First-principles data

At the r²SCAN level, interstitial H (H(i)) in tetragonal Al2ZnW (No. 139) shows a binding energy of one added H atom of -0.76 eV, a volume that one added H atom takes up of 2.8 Å³ and a change of the cell's net moment with one H atom added of 0.00 μB.
According to r²SCAN, orthorhombic Sn5Ir5Os3Ta8Li3Ge3 (No. 25) has an electronic permittivity by r2SCAN of 17.73.
According to r2SCAN+rVV10, Ag2ZnSnTe3S (Cm) has a volume of 29.1 Å³ per atom.
At the r2SCAN+rVV10 level, orthorhombic TeO2 (No. 60) shows a theoretical band gap of 2.67 eV. Experiment gives TeO2 (α, P41212) an optical gap of 3.75 eV.
At the r²SCAN level, BaBe13 (P-3) shows a volume of 11.2 Å³ per atom.
According to HSE, rhombohedral RuAlO3 (No. 155) has a theoretical band gap of 1.50 eV.
At the r²SCAN level, orthorhombic WTa4CsSi10N20 (No. 38) shows a density of 5.52 g/cm³, an energy above competing phases of 38 meV/atom, a cohesive energy of 6.28 eV/atom and a states at Fermi level of 0.07 per eV per atom.
At the r2SCAN+rVV10 level, orthorhombic In2K (No. 74) shows a net magnetic moment of 0.00 μB per atom.
According to r²SCAN, triclinic BiCmV6O18 (No. 1) (remark: the magnetic order is undecided) has a largest atomic moment of 6.46 μB, a magnetisation of 0.20 T and a lead of parallel spins over the best other order of 0.0 meV per magnetic atom.
At the r2SCAN+rVV10 level, AlSCl7 (Pc) shows a formation energy of -1.05 eV per atom.
At the r²SCAN level, cubic Al2Ga3La3O12 (No. 230) shows a bulk modulus of 166 GPa.
According to DFT-LDA, Au5Zn (C2/m) has a net magnetic moment of 0.00 μB per atom.
According to r²SCAN, rhombohedral V2O3 has a formation energy of -2.65 eV per atom. As measured, it has a formation enthalpy of -1210 kJ/mol (298 K).
At the r²SCAN level, orthorhombic FeMn3Ge2 (No. 72) shows a largest atomic moment of 3.72 μB, a magnetisation of 0.00 T, a size of the spin polarisation at Fermi level of 0.00 % and a lead of parallel spins over the best other order of -18 meV per magnetic atom.
According to HSE, orthorhombic InLaN2 (No. 62) has a theoretical band gap of 1.59 eV.
According to vdW-DF-cx, r-BS (No. 166) has a formation energy of -0.47 eV per atom.